DFT results

DFT (LDA) predicts that a parallel bilayer of GaSe in AbbA BccB stacking (sites lettered from the bottom, anions in capitals, doped by two symmetric gates, carriers at 300 K, atoms held fixed) (remark: not checked against measurements) has a carrier fraction in layer 1 (counted from the bottom) at 0.3×10¹³ cm⁻² electron doping of 0.53, a carrier fraction in layer 2 (counted from the bottom) at 0.3×10¹³ cm⁻² electron doping of 0.47, a carrier fraction in layer 1 (counted from the bottom) at 1×10¹³ cm⁻² electron doping of 0.53, a carrier fraction in layer 2 (counted from the bottom) at 1×10¹³ cm⁻² electron doping of 0.47, a carrier fraction in layer 1 (counted from the bottom) at 3×10¹³ cm⁻² electron doping of 0.52 and a carrier fraction in layer 2 (counted from the bottom) at 3×10¹³ cm⁻² electron doping of 0.48.

DFT (LDA) predicts that an H-stacked WS<sub>2</sub>-on-MoS<sub>2</sub> bilayer in metal-over-metal (AbA CbC) registry (stacking written from the bottom layer up, anion sites capitalized, lattice mismatch fully accommodated by strain, field-effect doping with two symmetric gates, 300 K electronic temperature, no relaxation upon doping) (remark: not checked against measurements) has a carrier fraction in layer 1 (counted from the bottom) at 0.3×10¹³ cm⁻² electron doping of 0.79, a carrier fraction in layer 2 (counted from the bottom) at 0.3×10¹³ cm⁻² electron doping of 0.21, a carrier fraction in layer 1 (counted from the bottom) at 1×10¹³ cm⁻² electron doping of 0.76, a carrier fraction in layer 2 (counted from the bottom) at 1×10¹³ cm⁻² electron doping of 0.24, a carrier fraction in layer 1 (counted from the bottom) at 3×10¹³ cm⁻² electron doping of 0.70 and a carrier fraction in layer 2 (counted from the bottom) at 3×10¹³ cm⁻² electron doping of 0.30.

rev-vdW-DF2 gives a 4-layer stack of WS2 in AbA BcB CaC AbA stacking (sites lettered from the bottom, anions in capitals, doped by two symmetric gates, carriers at 300 K, atoms held fixed) (remark: not checked against measurements) a carrier fraction in layer 1 (counted from the bottom) at 0.3×10¹³ cm⁻² electron doping of 0.33, a carrier fraction in layer 2 (counted from the bottom) at 0.3×10¹³ cm⁻² electron doping of 0.40, a carrier fraction in layer 3 (counted from the bottom) at 0.3×10¹³ cm⁻² electron doping of 0.22, a carrier fraction in layer 4 (counted from the bottom) at 0.3×10¹³ cm⁻² electron doping of 0.06, a carrier fraction in layer 1 (counted from the bottom) at 1×10¹³ cm⁻² electron doping of 0.32 and a carrier fraction in layer 2 (counted from the bottom) at 1×10¹³ cm⁻² electron doping of 0.37.

DFT (LDA) predicts that the SeWS/SWSe bilayer of Janus WSSe in the AbA BcB configuration (stacking listed bottom to top, anions in uppercase, symmetric dual-gate doping, electronic temperature 300 K, fixed atomic positions) (remark: not checked against measurements) has a carrier fraction in layer 1 (counted from the bottom) at 0.3×10¹³ cm⁻² electron doping of 0.64, a carrier fraction in layer 2 (counted from the bottom) at 0.3×10¹³ cm⁻² electron doping of 0.36, a carrier fraction in layer 1 (counted from the bottom) at 1×10¹³ cm⁻² electron doping of 0.63, a carrier fraction in layer 2 (counted from the bottom) at 1×10¹³ cm⁻² electron doping of 0.37, a carrier fraction in layer 1 (counted from the bottom) at 3×10¹³ cm⁻² electron doping of 0.60 and a carrier fraction in layer 2 (counted from the bottom) at 3×10¹³ cm⁻² electron doping of 0.40.